DFT results

NbV4Co5 [P4/mmm] by PET-OMat-S (machine-learned potential) → shear modulus (VRH average) 64.29 GPa, isotropic Young's modulus in the Voigt–Reuss–Hill (VRH) scheme 174.6 GPa, elastic constant C11 311.3 GPa, elastic constant C12 115.9 GPa, elastic constant C13 175.2 GPa, elastic constant C33 296.0 GPa
In4Ga2AlP7 [R3m] by PET-MAD-S 1.6 (machine-learned potential) → shear modulus (VRH average) 36.86 GPa, isotropic Young's modulus in the Voigt–Reuss–Hill (VRH) scheme 94.01 GPa, elastic constant C11 124.3 GPa, elastic constant C12 46.01 GPa, elastic constant C13 36.41 GPa, elastic constant C33 141.7 GPa
Co5Al2 [R-3m] by SevenNet-0 (machine-learned potential) → shear modulus (VRH average) 54.52 GPa, isotropic Young's modulus in the Voigt–Reuss–Hill (VRH) scheme 151.0 GPa, elastic constant C11 370.2 GPa, elastic constant C12 160.9 GPa, elastic constant C13 117.1 GPa, elastic constant C33 428.3 GPa
Rh5Pt [Cmmm] by SevenNet-0 (machine-learned potential) → shear modulus (VRH average) 64.31 GPa, isotropic Young's modulus in the Voigt–Reuss–Hill (VRH) scheme 178.3 GPa, ν_VRH 0.386, isotropic aggregate V_P 5.057 km/s, speed of sound (shear waves, polycrystal) 2.178 km/s, Debye temperature from elastic constants 300.6 K
RuTi3Al4 [P4/mmm] by MACE-MPA-0 (machine-learned potential) → shear modulus (VRH average) 55.17 GPa, isotropic Young's modulus in the Voigt–Reuss–Hill (VRH) scheme 147.3 GPa, elastic constant C11 193.8 GPa, elastic constant C12 115.5 GPa, elastic constant C13 137.2 GPa, elastic constant C33 169.9 GPa
CoCu [Amm2] by MEAM (force field) → shear modulus (VRH average) 65.70 GPa, isotropic Young's modulus in the Voigt–Reuss–Hill (VRH) scheme 175.5 GPa, ν_VRH 0.336, isotropic aggregate V_P 5.491 km/s, speed of sound (shear waves, polycrystal) 2.731 km/s, Debye temperature from elastic constants 403.7 K
SrIn [Pm-3m] by PET-OMAD-S (machine-learned potential) → shear modulus (VRH average) 12.74 GPa, isotropic Young's modulus in the Voigt–Reuss–Hill (VRH) scheme 33.59 GPa, relative total energy (R-3m phase taken as zero) -93.02 meV per atom, ν_VRH 0.319, isotropic aggregate V_P 3.015 km/s, speed of sound (shear waves, polycrystal) 1.556 km/s
Gd3FeIn [Pm-3m] by PET-OMat-S (machine-learned potential) → shear modulus (VRH average) 11.81 GPa, isotropic Young's modulus in the Voigt–Reuss–Hill (VRH) scheme 32.05 GPa, elastic constant C11 52.58 GPa, elastic constant C12 29.79 GPa, elastic constant C44 12.09 GPa, ν_VRH 0.357
Ga5SiTe4 [I4/m] by PET-OMat-S (machine-learned potential) → shear modulus (VRH average) 15.63 GPa, isotropic Young's modulus in the Voigt–Reuss–Hill (VRH) scheme 38.47 GPa, elastic constant C11 33.66 GPa, elastic constant C12 12.93 GPa, elastic constant C13 16.77 GPa, elastic constant C33 65.75 GPa
Ni2GeS4 [Fd-3m] by DFT (PBEsol) (remark: doubtful) → shear modulus (VRH average) 18.24 GPa, isotropic Young's modulus in the Voigt–Reuss–Hill (VRH) scheme 51.57 GPa, ν_VRH 0.414
zirconium nickel tin half-Heusler by WC → shear modulus (VRH average) 79.42 GPa, isotropic Young's modulus in the Voigt–Reuss–Hill (VRH) scheme 199.2 GPa, elastic constant C11 257.4 GPa, elastic constant C12 73.60 GPa, elastic constant C44 72.03 GPa [expt.: shear modulus 75.1 GPa (half-Heusler, isotropic polycrystal, printed as c44, RUS), Young's modulus 187.7 GPa (half-Heusler, polycrystal, RUS)]
Mg3RuPd2Ge3 [P-62m] by PET-OMAD-S (machine-learned potential) → shear modulus (VRH average) 47.58 GPa, isotropic Young's modulus in the Voigt–Reuss–Hill (VRH) scheme 125.0 GPa, elastic constant C11 185.4 GPa, elastic constant C12 95.97 GPa, elastic constant C13 79.48 GPa, elastic constant C33 138.0 GPa
NaBaHgBi [F-43m] by PET-OMAD-S (machine-learned potential) → shear modulus (VRH average) 11.74 GPa, isotropic Young's modulus in the Voigt–Reuss–Hill (VRH) scheme 30.63 GPa, elastic constant C11 45.35 GPa, elastic constant C12 16.48 GPa, elastic constant C44 10.22 GPa, ν_VRH 0.304
ScAl6BSb8 [P3m1] by SevenNet-l3i5 (machine-learned potential) → shear modulus (VRH average) 14.59 GPa, isotropic Young's modulus in the Voigt–Reuss–Hill (VRH) scheme 39.92 GPa, elastic constant C11 68.34 GPa, elastic constant C12 37.38 GPa, elastic constant C13 38.00 GPa, elastic constant C33 94.68 GPa
FePdNi [Ama2] by EAM (force field) (remark: doubtful: it relaxed to a cell whose proportions differ from the given one's by over 8%) → shear modulus (VRH average) 40.02 GPa, isotropic Young's modulus in the Voigt–Reuss–Hill (VRH) scheme 110.6 GPa, relative total energy (Amm2 phase taken as zero) -0.86 meV per atom, ν_VRH 0.382, isotropic aggregate V_P 4.638 km/s, speed of sound (shear waves, polycrystal) 2.027 km/s
Mn3Co4Ga [P4/mmm] by MACE-MPA-0 (machine-learned potential) → shear modulus (VRH average) 100.5 GPa, isotropic Young's modulus in the Voigt–Reuss–Hill (VRH) scheme 254.2 GPa, elastic constant C11 343.9 GPa, elastic constant C12 50.04 GPa, elastic constant C13 142.3 GPa, elastic constant C33 259.5 GPa
Pd4Cd3Al [I4/mmm] by MACE-MPA-0 (machine-learned potential) → shear modulus (VRH average) 33.12 GPa, isotropic Young's modulus in the Voigt–Reuss–Hill (VRH) scheme 90.34 GPa, elastic constant C11 152.1 GPa, elastic constant C12 69.55 GPa, elastic constant C13 105.8 GPa, elastic constant C33 130.2 GPa
NbFe2Co8 [C2/m] by PET-OMat-S (machine-learned potential) → shear modulus (VRH average) 73.13 GPa, isotropic Young's modulus in the Voigt–Reuss–Hill (VRH) scheme 192.5 GPa, ν_VRH 0.316, isotropic aggregate V_P 5.550 km/s, speed of sound (shear waves, polycrystal) 2.877 km/s, Debye temperature from elastic constants 424.1 K
AsI2 [P-1] by rev-vdW-DF2 → shear modulus (VRH average) 7.22 GPa, isotropic Young's modulus in the Voigt–Reuss–Hill (VRH) scheme 17.85 GPa, ν_VRH 0.235
Be2CuScTe4 [Aem2] by SevenNet-0+D3(BJ) (machine-learned potential) → shear modulus (VRH average) 6.71 GPa, isotropic Young's modulus in the Voigt–Reuss–Hill (VRH) scheme 19.28 GPa, highest Γ-point phonon frequency of the simulation cell 425.1 cm⁻¹, energy relative to the I-42m ordering -1.653 meV per atom, ν_VRH 0.437, isotropic aggregate V_P 3.395 km/s
Co3Ag6Sn2Bi [P3m1] by PET-OMat-S (machine-learned potential) → shear modulus (VRH average) 15.30 GPa, isotropic Young's modulus in the Voigt–Reuss–Hill (VRH) scheme 43.24 GPa, elastic constant C11 120.2 GPa, elastic constant C12 93.04 GPa, elastic constant C13 66.18 GPa, elastic constant C33 84.31 GPa
Sr3Mg2Ag2As4 [P-3m1] by PET-MAD-S 1.6 (machine-learned potential) → shear modulus (VRH average) 35.31 GPa, isotropic Young's modulus in the Voigt–Reuss–Hill (VRH) scheme 85.98 GPa, elastic constant C11 112.0 GPa, elastic constant C12 33.21 GPa, elastic constant C13 25.33 GPa, elastic constant C33 75.31 GPa
TlInSn2Bi2 [P1] by PET-OMat-S (machine-learned potential) → shear modulus (VRH average) 8.32 GPa, isotropic Young's modulus in the Voigt–Reuss–Hill (VRH) scheme 23.25 GPa, highest Γ-point phonon frequency of the simulation cell 91.56 cm⁻¹, energy relative to the Pm ordering 0.514 meV per atom, ν_VRH 0.397, isotropic aggregate V_P 2.340 km/s
Ca4NiAg3 [Pmm2] by PET-OMat-S (machine-learned potential) → shear modulus (VRH average) 16.71 GPa, isotropic Young's modulus in the Voigt–Reuss–Hill (VRH) scheme 43.54 GPa, ν_VRH 0.303, isotropic aggregate V_P 3.684 km/s, speed of sound (shear waves, polycrystal) 1.960 km/s, Debye temperature from elastic constants 220.4 K